Calculations on gaseous CoOCl⁻ (quartet, anion of: chlorooxocobalt) with ωB97X-D3(BJ) yield a Co-O distance of 1.659 Å, a Co-Cl distance of 2.198 Å and a Cl-Co-O angle of 180 degrees.
Calculations on the reaction Ti(C2H5)CpCl2* → Ti(C2H4)CpCl2* + H* on Al-terminated γ-TiAl(110) with rev-vdW-DF2 (remark: this method missed its lab check; the barrier may be too low, as DFT didn't follow the whole path; the barrier may be far too high, as the path may not begin at the reactant's lowest pose) yield an activation barrier from the adsorbed reactant of 0.98 eV.
Calculations on the reaction Ru(CH2CHCHCH2)(CO)3(g) + 3 CH3OH(g) → Ru(s) + CH2CHCHCH2(g) + 6 HCHO(g) with ωB97M-V with measured sublimation enthalpies (remark: this method missed its lab check) yield a reaction enthalpy at 298 K of 4.25 eV.
Calculations on Ti replacing vanadium (Ti_V) in hexagonal VSi2 (P6222, hexagonal) with DFT (PBEsol) (remark: not checked against measurements) yield a formation energy relative to that of Ti's most stable site (extreme V-rich limit, where a native defect costs no energy) of 0.14 eV, a formation energy relative to that of Ti's most stable site (extreme Si-rich limit, where a native defect costs no energy) of 0.00 eV and a formation energy relative to that of Ti's most stable site (chemical potentials midway between their two extremes) of 0.00 eV.
Calculations on an O atom (bonded to 3 In and 1 Zn; 2.57 Å from the defect) at an O vacancy (charge +2; the missing O was bonded to 4 In and 1 Zn; nearest metals Zn at 2.2 Å, In at 2.5 Å, In at 2.6 Å, In at 2.7 Å and In at 2.8 Å) in amorphous InZnO_x (In/Zn = 5/1) with r2SCAN meta-GGA (remark: not checked against measurements; a learned potential made the glass; without the cell's charged background, about 0.2 eV higher per unit of positive charge; with the core hole its sign may differ) yield an initial-state O 1s binding-energy shift (relative to its element's mean in the defect-free film) of 0.75 eV and an initial-state O 1s binding-energy shift (relative to the same atom without the defect) of 0.39 eV.
Calculations on the gas-phase ion-pair formation e⁻ + InMe(OiPr) → In(OiPr)⁺ + CH3⁻ + e⁻ with CCSD(T)//ωB97X-D3(BJ) (remark: not checked against measurements) yield a thermochemical threshold energy at 0 K of 8.87 eV.
With r2SCAN meta-GGA, we obtain for tungsten on the molybdenum sublattice at the γus configuration for (112) slip by 1/2[11-1] in cubic Mo (Im-3m, cubic) a Bader charge of W (on the site nearest the fault plane) of -0.17 e, a distance from W to its nearest atom (on the site nearest the fault plane) of 2.705 Å, a Bader charge of W (far from the fault) of -0.18 e, a distance from W to its nearest atom (far from the fault) of 2.73 Å and a relaxation volume (far from the fault) of 0.3 Å³.
With CCSD(T)//ωB97X-D3(BJ), we obtain for the PH3⁺ + GaCl2 + 2e⁻ fragmentation channel of gas-phase GaCl2(PH3) under electron impact (remark: not checked against measurements) a thermochemical threshold energy at 0 K of 10.25 eV.
With r²SCAN+rVV10, we obtain for B-substituted wurtzite Al0.67Sc0.33N (12.5% cation-site substitution) (unstressed, one Al26Sc16B6N48 SQS, +P to −P along the lowest unconstrained path located, 48 f.u. switched) (remark: not checked against measurements) a switching barrier of 63.8 meV per formula unit.
Calculations on the gas-phase reaction W(CO)5(py) → W(CO)5 + pyridine (py: pyridine) with a collision-limit estimate on CCSD(T)//PBE0-D3(BJ) (remark: not checked against measurements) yield a log10 of an upper bound on the high-pressure rate constant in s⁻¹ (200 °C) of 0.8, a log10 of an upper bound on the high-pressure rate constant in s⁻¹ (300 °C) of 4.0 and a log10 of an upper bound on the high-pressure rate constant in s⁻¹ (400 °C) of 6.2.
Calculations on the reaction NH2* + H* → NH3(g) (recombinative desorption) at two neighbouring top atoms (In-NH2 and Ga-H) on otherwise H-terminated GaN(0001) (fractional H surface coverage 0.75, slab supercell with 1.05 nm² surface area per side) with transition-state theory on RPBE//r²SCAN+rVV10 (remark: r2SCAN+rVV10 missed its lab check on barriers; the products lie above the transition state; the surface rearranged as it relaxed) yield a log10 of the rate constant of crossing the barrier in s⁻¹ (700 °C) of 4.8, a log10 of the rate constant of crossing the barrier in s⁻¹ (900 °C) of 6.4 and a log10 of the rate constant of crossing the barrier in s⁻¹ (1100 °C) of 7.5.
Calculations on gaseous SnH2(OMe) (name: dihydrido(methoxo)tin) with r²SCAN-D4//ωB97X-D3(BJ) (remark: not checked against measurements) yield a vertical ionization energy of 8.17 eV, an adiabatic ionization energy of 7.40 eV, a vertical electron affinity of 1.36 eV, an adiabatic electron affinity of 2.11 eV and an anion vertical detachment energy of 2.65 eV.
Calculations on the reaction CH2CHCO* + O* → CH2CCO* + OH* on Rh(111) with harmonic transition-state theory on optB88-vdW//rev-vdW-DF2 (remark: the same calculation in rev-vdW-DF2 missed its lab check on barriers) yield a log10 of the forward rate constant in s⁻¹ (200 °C, per site at unit coverages) of -2.5, a log10 of the forward rate constant in s⁻¹ (300 °C, per site at unit coverages) of 0.5, a log10 of the forward rate constant in s⁻¹ (400 °C, per site at unit coverages) of 2.6 and a log10 of the backward rate constant in s⁻¹ (300 °C, per site at unit coverages) of 3.4.
With r2SCAN meta-GGA, we obtain for O vacancy with 2 added H atoms near the amorphous HfO2/amorphous In2O3 interface (5.4 Å into the a-HfO2 from interface 1) (remark: one site in one model; the passivant doesn't stay bonded at the defect; this method missed its lab check) a O-H bond length (charge state +4) of 1.024 Å, a harmonic O-H stretch wavenumber (charge state +4) of 2549 cm-1 and a harmonic O-D stretch wavenumber (charge state +4) of 1856 cm-1.
With HSE06 hybrid DFT, we obtain for S replacing O (S_O) in monoclinic HfZrO4 (Pc, monoclinic) (chemically ordered alloy, most stable configuration at every charge state) (remark: not checked against measurements) a lowest principal value of the elastic dipole (positive if it expands the crystal) (charge +2, Fermi level at the valence band top) of 7.8 eV, a middle principal value of the elastic dipole (positive if it expands the crystal) (charge +2, Fermi level at the valence band top) of 23.5 eV and a highest principal value of the elastic dipole (positive if it expands the crystal) (charge +2, Fermi level at the valence band top) of 25.5 eV.
With r²SCAN+rVV10, we obtain for zinc blende GaN with Be on 4.17% of the cation sites and O on 4.17% of the anion sites (stress-free, one quasi-random Ga46Be2N46O2 cell) a mean Bader charge of Ga of 1.66 e, a mean Bader charge of Be of 1.74 e, a mean Bader charge of N of -1.68 e and a mean Bader charge of O of -1.37 e.
With harmonic transition-state theory on r²SCAN+rVV10//rev-vdW-DF2, we obtain for the reaction cyclo[C(CH2CH3)(SiH)CHCHCHCH]* → cyclo[C(CH2CH3)(Si)CHCHCHCH]* + H* on Ni/Si-terminated NiSi(111) (remark: the same calculation in rev-vdW-DF2 missed its lab check on barriers; the surface itself rearranges) a log10 of the forward rate constant in s⁻¹ (200 °C) of 6.9, a log10 of the forward rate constant in s⁻¹ (300 °C) of 8.0 and a log10 of the forward rate constant in s⁻¹ (400 °C) of 8.8.
With scalar-relativistic PBE0, we obtain for a pair of neutral Xe and Pt atoms in vacuum (b = 0 trajectory on the lowest electronic state found, as a function of relative translational energy) (remark: not checked against measurements; lacks spin-orbit coupling, which matters here) a distance of closest approach (at 1 eV) of 2.084 Å, a distance of closest approach (at 3 eV) of 1.961 Å, a distance of closest approach (at 10 eV) of 1.764 Å, a distance of closest approach (at 30 eV) of 1.541 Å and a distance of closest approach (at 100 eV) of 1.274 Å.
With RPBE//rev-vdW-DF2, we obtain for Ir(PF3)* → Ir* + PF3* on the Al/Ir-terminated (110) surface of IrAl (remark: this method puts whole depositions too far uphill) a reaction energy (each species adsorbed separately) of 0.13 eV.
With harmonic transition-state theory on RPBE//rev-vdW-DF2, we obtain for CHC* dissociation into CH* and C* on Pt(111) a log10 of the forward rate constant in s⁻¹ (200 °C) of 3.9, a log10 of the forward rate constant in s⁻¹ (300 °C) of 5.3, a log10 of the forward rate constant in s⁻¹ (400 °C) of 6.4 and a log10 of the backward rate constant in s⁻¹ (300 °C, per site at unit coverages) of -1.5.
Calculations on Hf on C's site in 4H-SiC (P63mc) (4H polytype, hexagonal (h) C site, charge +2, Hf relaxed off the site, like an interstitial beside a vacancy, no free-carrier scattering, 1e20 defects/cm³, averaged over directions) with PBEsol (partly with r²SCAN force constants) + T-matrix and Boltzmann transport (remark: the same calculation in r2SCAN missed its lab check on dopants that give free carriers; the defect's scattering is probably a little low; from a small supercell, whose images affect the defect strongly) yield a lattice thermal conductivity at 300 K (with only the defect's force-constant change) of 164 W/(m K).
Calculations on the gas-phase dissociative ionization e⁻ + MgMe(OH) → Mg(OH)⁺ + CH3 + 2 e⁻ with PBE0-D3(BJ)//ωB97X-D3(BJ) (remark: not checked against measurements) yield a thermochemical threshold energy at 0 K of 10.13 eV.
With r²SCAN with HSE06 band edges, we obtain for interstitial Mg in α-Si3N4 (P31c) (remark: a lower state may be missing; such peaks were too low in GaN) an emission peak if radiative (hole capture at charge 0) of 2.39 eV.
Calculations on the gas-phase reaction Hf(CH3O)(MeCp)2(CH3) + SiH3NHSiH3 → Hf(N(SiH3)2)(CH3O)(MeCp)2 + CH4 (second reactant: a molecular model of an imide bridge; surface modeled: silicon nitride) with transition-state theory with Eckart tunneling on PW6B95-D3(BJ)//ωB97X-D3(BJ) (remark: not checked against measurements) yield a log10 of the rate constant in cm³ molecule⁻¹ s⁻¹ (100 °C, high-pressure limit) of -28.0, a log10 of the rate constant in cm³ molecule⁻¹ s⁻¹ (200 °C, high-pressure limit) of -25.9, a log10 of the rate constant in cm³ molecule⁻¹ s⁻¹ (300 °C, high-pressure limit) of -24.5 and a log10 of the rate constant in cm³ molecule⁻¹ s⁻¹ (400 °C, high-pressure limit) of -23.4.